First-principles data

We ran r2SCAN+rVV10 on one NH3 molecule in amorphous Si<sub>36</sub>F<sub>8</sub>O<sub>68</sub> representing fluorosilicate glass (SiOF) with 7 at.% F (static geometry at the minimum-energy site of one simulation cell, centre 1.19 Å from the closest atom of the guest-free glass, closest contact N···Si = 1.97 Å) (remark: the glass is a bond-switching model) and found that its Bader charge of the molecule is 0.07 e, its longest bond length in the molecule is 1.022 Å, its largest displacement of an atom of the glass is 1.30 Å and its strain energy of the glass is 1.55 eV.
We ran r2SCAN on a hole-induced peroxide defect (self-trapped holes, net charge +2) in amorphous In-Ga-Zn oxide of atomic ratio In:Ga:Zn = 2:1:3 (localized within a few Å of an O site at the valence band maximum, originally coordinated by one Zn (1.93 Å) and two In (2.04, 2.07 Å)) (remark: a learned potential made the glass; not checked against measurements, and a related check on crystals missed; one site in one model; the holes would rather be in the valence band) and found that its transition level below conduction band (+2/0) is 1.25 eV and its transition level above valence band (+2/0) is -0.06 eV.
We ran r2SCAN-D4//ωB97X-D3(BJ) on the gas-phase dissociative electron attachment e⁻ + HfCl2(NMe2) → HfCl(NMe2) + Cl⁻ (remark: not checked against measurements; the spin-orbit correction may lower a closed shell slightly too much) and found that its thermochemical threshold energy at 0 K is 1.92 eV.
We ran RPBE-D3//r2SCAN+rVV10 on CF<sub>2</sub> on Ge(100)-(2×1) with each dimer atom capped by a single H (intact molecule, surface coverage 0.78 nm^-2) (remark: not checked against measurements; at best metastable, as a reacted form is lower in r2SCAN+rVV10) and found that its adsorption energy (negative if bound) is -0.28 eV.
We ran LAK on r2SCAN geometries on an O atom (bonded to 1 In and 2 Ga; 3.25 Å from the defect) at interstitial H (charge +1; as a hydroxyl; nearest metals Ga at 2.5 Å, Ga at 2.7 Å, In at 2.7 Å, In at 2.7 Å and Ga at 2.8 Å) in amorphous In-Ga oxide (In:Ga = 1:1) (remark: such values missed their lab check; a learned potential made the glass) and found that its quadrupole coupling C_Q of ¹⁷O is 5.62 MHz.
When solid C8H20Sb2 (SMILES C[CH2][Sb]([CH2]C)[Sb]([CH2]C)[CH2]C) (molecular crystal in the P-1 structure, primitive cell of 2 formula units) is calculated with r2SCAN+rVV10//rev-vdW-DF2 (remark: the same calculation in rev-vdW-DF2 missed its lab check on differences between like compounds; melting and decomposition are ignored; the crystal's bond lengths may be wrong, to judge by measurements), the log10 of the vapor pressure in Pa (25 °C) is -2.0, the log10 of the vapor pressure in Pa (50 °C) is -0.5, the log10 of the vapor pressure in Pa (100 °C) is 1.8, the log10 of the vapor pressure in Pa (150 °C) is 3.6 and the sublimation temperature at a vapor pressure of 1 Torr is 380 K.
When the reaction SiH3* + H* → SiH2* + H2(g) (elimination from an adsorbed fragment; the group's H leaves with the other site's H) at two neighbouring top atoms (C-SiH3 and C-H) on otherwise H-covered 4H-SiC(000-1) (0.98 nm² cell) is calculated with r2SCAN+rVV10, the H-H distance at the transition state (a bond that the reaction forms) is 0.90 Å, the Si-H distance at the transition state (a bond that the reaction breaks) is 1.82 Å, the C-H distance at the transition state (a bond that the reaction breaks) is 1.74 Å and the lower bound on the transition state's imaginary frequency is 1126 cm-1.
When Gd on Al's site in alpha-Al2O3 (R-3c) (neutral, 1e20 defects/cm³, averaged over directions) is calculated with HSE06 (partly with r2SCAN force constants) + T-matrix and Boltzmann transport (remark: the same calculation in r2SCAN missed its lab check; may not be converged in the phonon mesh), the lattice thermal conductivity at 300 K (free paths limited by boundaries to 20 nm) is 10.3 W/(m K), the lattice thermal conductivity at 300 K (free paths limited by boundaries to 100 nm) is 15.0 W/(m K) and the lattice thermal conductivity at 300 K (free paths limited by boundaries to 1000 nm) is 20.3 W/(m K).